Simulation summary

Task: estimate the DFT-PBE result for Au_Al in delafossite AlCuO2 (R-3m) (1 in 7).
Answer: net spin magnetization integrated over the cell 2 μ_B and maximum local spin moment 0.739 μ_B

Task: estimate the DFT-PBEsol result for Sn_As (site 1 of 4) in Al8As7Sb (C2) (3.57% Sn) (remark: doubtful: the moment doesn't fit the electron count, so bands are partly filled on this k-mesh).
Answer: net spin magnetization integrated over the cell 0.742 μ_B and maximum local spin moment 0.071 μ_B

Q: What does DFT-PBEsol give for neutral Li_i in HfO7TiY2 (Cm) (33-atom cell)?
A: The net spin magnetization integrated over the cell is 1 μ_B and the maximum local spin moment is 0.584 μ_B.

Task: estimate the DFT-PBE result for N_S (site 2 of 4) in PtS4Sn (P3m1) (25% N) (remark: doubtful).
Answer: net spin magnetization integrated over the cell 0.476 μ_B and maximum local spin moment 0.179 μ_B

Q: What does optB88-vdW give for neutral Al_P in AlBNP (R3m) (28-atom cell) (remark: doubtful)?
A: The net spin magnetization integrated over the cell is 0.220 μ_B and the maximum local spin moment is 0.037 μ_B.

Task: estimate the DFT-r2SCAN result for Mn_Ga (site 2 of 3) in Ga3InN4 (P3m1) (16.7% Mn).
Answer: net spin magnetization integrated over the cell 4 μ_B and maximum local spin moment 3.797 μ_B

Task: estimate the DFT-PBE result for Zn_Al in AlInN3Sc (Cc) (1 in 6).
Answer: net spin magnetization integrated over the cell 1 μ_B and maximum local spin moment 0.247 μ_B

Q: What does DFT-PBEsol give for neutral V_F in F2Zn (Pbcn) (24-atom cell) (remark: doubtful: the moment doesn't fit the electron count, so bands are partly filled on this k-mesh)?
A: The net spin magnetization integrated over the cell is 0.531 μ_B and the maximum local spin moment is 0.023 μ_B.